DFT results

r²SCAN gives rhombohedral V17S32 in R3m a bulk modulus of 44 GPa. r²SCAN predicts that beta-Nb2C in P-31m has a bulk modulus of 251 GPa. r²SCAN gives tetragonal Tl4UO5 in I4/m a bulk modulus of 41 GPa. r²SCAN predicts that Sr5GdMg6O12 in P21/m has a bulk modulus of 110 GPa. r²SCAN gives hexagonal Ta5C4N in P6_3/mmc a bulk modulus of 337 GPa. r²SCAN predicts that Na2ZnSiO4 in Pc has a bulk modulus of 85 GPa. r²SCAN predicts that Cs2Ca2HfTa2O10 in P21/c has a bulk modulus of 64 GPa. r²SCAN gives rhombohedral Rh15Pt8Sn5 in R-3m a bulk modulus of 237 GPa. r²SCAN predicts that tetragonal Ba4Nd2Cu5TaO14 in P4/mbm has a bulk modulus of 116 GPa. r2SCAN+rVV10 predicts that hexagonal KTi4O3N2 in P-6m2 has a bulk modulus of 200 GPa. r2SCAN+rVV10 predicts that orthorhombic ScSnS2Br in Pnma has a bulk modulus of 29 GPa. r2SCAN+rVV10 gives monoclinic SnGe2As3 in C2/m a bulk modulus of 32 GPa. r²SCAN gives Ni2TiTe2 in Pnma a bulk modulus of 32 GPa. r²SCAN predicts that tetragonal ZnSc(PO4)(SO4) in I-4m2 has a bulk modulus of 139 GPa. r²SCAN gives tetragonal Cu3AuP4N8 in P-4 a bulk modulus of 213 GPa. r2SCAN+rVV10 predicts that tetragonal SrYS2 in P4/nmm has a bulk modulus of 74 GPa. r2SCAN+rVV10 predicts that monoclinic Zn2AlSbTe2 in Cc has a bulk modulus of 52 GPa. r²SCAN gives orthorhombic SrRuSi2 in Cmcm a bulk modulus of 86 GPa. r2SCAN+rVV10 gives orthorhombic MgAl2Te3Se in Aem2 a bulk modulus of 34 GPa. r2SCAN+rVV10 predicts that tetragonal KGaS2 in I-42d has a bulk modulus of 36 GPa. r²SCAN gives cubic Ru2ZnSi in Fm-3m a bulk modulus of 251 GPa. r2SCAN+U predicts that triclinic Fe2CrV3O12 in P-1 has a bulk modulus of 103 GPa. r²SCAN gives orthorhombic BaCu2Si in Pmmn a bulk modulus of 62 GPa. r²SCAN gives tetragonal Ga2SeO6 in P4_2/mnm a bulk modulus of 216 GPa. r2SCAN+rVV10 predicts that monoclinic Ag2Al2Sn3GeS8 in P2_1 has a bulk modulus of 41 GPa. r²SCAN gives rhombohedral CaAl3 in R-3m a bulk modulus of 64 GPa. r2SCAN+rVV10 predicts that Li2GeSe3 in P21/c has a bulk modulus of 29 GPa. r²SCAN predicts that hexagonal Co10Te3 in P6_3/mmc has a bulk modulus of 80 GPa. r2SCAN+rVV10 gives monoclinic CaAg2SnO4 in C2/c a bulk modulus of 115 GPa. PBEsol gives tetragonal BaMgPd in P4/nmm a bulk modulus of 30 GPa. r²SCAN gives Sr2Ga2O5 in Ima2 a bulk modulus of 133 GPa. r²SCAN gives trigonal Sc2HgB3 in P-3m1 a bulk modulus of 131 GPa.